AlGa2SbTe6 (space group C2/m) was studied in r2SCAN+rVV10, where its calculated density equals 5.39 g/cm^3, its signed distance to the hull of all other phases (positive above) equals 52 meV/atom and its atomisation energy per atom equals 3.07 eV/atom. Within r²SCAN, Ag3O4V (space group C2/c) is found to have an electronic part of the relative permittivity at the r²SCAN level of 5.75. Within r2SCAN+U, In2Ni2O5 (space group C2/c) is found to have a cell volume per atom of 11.3 Å³/atom. Within r²SCAN, NbRhTa14 (space group Cmmm) is found to have a bulk modulus K of 207 GPa. Within r²SCAN, CrVN (space group P4/nmm) is found to have a ΔHf of -0.83 eV/atom. BaNiTe3 (space group P21/c) was studied in r²SCAN, where its calculated density equals 5.99 g/cm^3, its signed distance to the hull of all other phases (positive above) equals 33 meV/atom, its atomisation energy per atom equals 3.65 eV/atom and its density of states at the Fermi energy equals 0.30 per eV per atom. In experiments on B2Co3Y (P6/mmm), the band gap is 0 eV (a metal, no gap). Within r2SCAN+DMFT at 600 K with a fixed double counting, paramagnetic, B2Co3Y (space group P6/mmm) (double counting: fixed, kelvin: 600) is found to have an Eg (DMFT, paramagnetic) of 0.0 eV. Within r2SCAN+U, Fe4MgMnO8 (space group R3m) is found to have a computed energy band gap of 0.91 eV. Within r2SCAN+U, CuNiO3Zn (space group P2_1/c) is found to have a magnetization M of 0.00 μB per atom. CuLaSiTa (space group C2/m) was studied in r²SCAN, where its magnetization M equals 0.00 μB per atom. Within optB86b-vdW, Cu2GeS6Sb2 (space group Cmc2_1) (no spin) is found to have a computed energy band gap of 0.52 eV. BiCuSe2 (space group P3m1) was studied in r2SCAN+rVV10, where its bulk modulus K equals 67 GPa. P3Sc2Y2Zr (space group P2_1/m) was studied in r2SCAN+rVV10, where its largest atomic magnetic moment equals 0.25 μ_B, its saturation magnetisation μ_0M_s equals 0.00 T, its magnitude of the spin polarization at the Fermi level equals 0.00 % and its lowest energy among non-FM spin configurations, referenced to FM equals -8 meV per magnetic atom. Within r²SCAN, ordered In0.5Al0.5SiS3 (space group I4/mcm) is found to have a ΔHf of -0.84 eV/atom. O3Zr5 (space group Pmc2_1) was studied in r²SCAN, where its calculated density equals 6.76 g/cm^3, its signed distance to the hull of all other phases (positive above) equals 30 meV/atom, its atomisation energy per atom equals 6.81 eV/atom and its density of states at the Fermi energy equals 0.29 per eV per atom. F6RbV2 (space group Imma) was studied in r²SCAN, where its calculated density equals 3.56 g/cm^3, its signed distance to the hull of all other phases (positive above) equals -19 meV/atom, its atomisation energy per atom equals 4.92 eV/atom and its density of states at the Fermi energy equals 0.21 per eV per atom. Al4CoY (space group Cmcm) was studied in r²SCAN, where its modulus of elasticity in shear equals 67 GPa and its elastic modulus equals 164 GPa. La3AgO5 (space group Pnma) was studied in r²SCAN, where its calculated density equals 6.63 g/cm^3, its signed distance to the hull of all other phases (positive above) equals 85 meV/atom and its atomisation energy per atom equals 6.23 eV/atom. FeGa (space group P4/mmm) was studied in r²SCAN, where its largest atomic magnetic moment equals 2.60 μ_B, its saturation magnetisation μ_0M_s equals 0.00 T, its magnitude of the spin polarization at the Fermi level equals 0.00 % and its lowest energy among non-FM spin configurations, referenced to FM equals -158 meV per magnetic atom. Fe2Nb (space group Fd-3m) (double counting: fixed, bands: pbesol, kelvin: 600) was studied in PBEsol+DMFT at 600 K with a fixed double counting, paramagnetic, where its Eg (DMFT, paramagnetic) equals 0.0 eV, its m*/m_band (DMFT) equals 2.04, its DMFT-calculated electronic heat capacity coefficient per f.u. equals 27.2 mJ/(mol K²), its DMFT long-time local moment along one axis in the paramagnetic state, maximum over sites equals 0.84 μ_B and its largest instantaneous local magnetic moment along one axis from DMFT equals 2.01 μ_B. MgZnSe2 (space group I-42d) was studied in HSE06, with r2SCAN's spin-orbit correction, where its computed bandgap of the PV cell absorber equals 2.85 eV. Within r2SCAN+U, MoO6Sc3 (space group R-3) is found to have a modulus of elasticity in shear of 75 GPa and an elastic modulus of 197 GPa. antifluorite Cu2Te was studied in r²SCAN, where its cell volume per atom equals 19.1 Å³/atom. Within r²SCAN, AlHfO6V (space group Pnc2) is found to have a calculated density of 6.64 g/cm^3, a signed distance to the hull of all other phases (positive above) of 48 meV/atom and an atomisation energy per atom of 6.64 eV/atom.